At the one-shot HSE06 on r2SCAN+rVV10 orbitals and geometries level, a freestanding (111)-oriented HfO2 thin film 5 cation layers thick, cut from the ferroelectric orthorhombic Pca2_1 phase (polar along c, each face carrying 4 NH in place of 4 O per 45 Å²) (remark: not checked against measurements; includes the effect of the field from its faces' net charge) shows an area-normalized excess energy ΔE/2A (average of both faces, relative to the crystal and free NH3 and H2O at 0 K) of 2.877 J/m2, a relative energy (references: monoclinic P21/c bulk, free NH3 and free H2O, 0 K) of 878.4 meV per cation and a reaction energy relative to the bare film per O replaced by NH, with NH3 consumed and H2O released (negative if favorable) of 1.066 eV.